spin-polarised G₀W₀@HSE06 gives inverse spinel FeGa₂O₄ in Imma, no. 74 (start: HSE06) a margin from the conduction edge up to the lowest empty d level by G0W0 from HSE06 of 2.92 eV.
spin-polarised G₀W₀@HSE06 predicts that ilmenite-type manganese(II) titanate (start: HSE06) has a margin from the conduction edge up to the lowest empty d level by G0W0 from HSE06 of 0.00 eV.